Cs2KIrBr6 (Fm-3m) by r2SCAN meta-GGA -> formation energy from the elements -1.4 eV per atom
Cd3Si6P8 (P4332) by r2SCAN+rVV10 -> calculated bandgap 1.8 eV
SnGeCl4 (Amm2) by r2SCAN+rVV10 -> formation energy from the elements -0.9 eV per atom
Be2VO3F3 (P21) by r2SCAN meta-GGA -> net magnetization 0.0 μB/atom